First-principles data

PBE run on gallium monoarsenide (GaAs), thin (110)-oriented layer, thickness ≈ 10 Å finished: electron affinity (EA) = 4.1 eV
PBE run on tetragonal As2Co2Sr (101) [I4/mmm], film 3.8 angstroms in thickness finished: electron affinity (EA) = 4.3 eV
LDA run on trigonal Al3AsP2 (11-20) [P3m1], film 3.9 angstroms in thickness finished: electron affinity (EA) = 3.9 eV
HSE06@PBE run on monoclinic Ga3In2P5 (010) [Cm], film 6.0 angstroms in thickness finished: electron affinity (EA) = 4.5 eV